Computed values

bare monoclinic HfO2(-111), Pt atom (bonded to 8 C) of intact adsorbed Pt(MeCp)Me3, coverage 0.76 per nm²
functional: HSE06 ΔSCF on r2SCAN+rVV10 geometries
remark: not checked against measurements; less sure for a transition metal in a compound
core-level Pt 4f7/2 binding-energy shift (relative to Pt bonded to 8 C in gaseous Pt(MeCp)Me3): 0.08 eV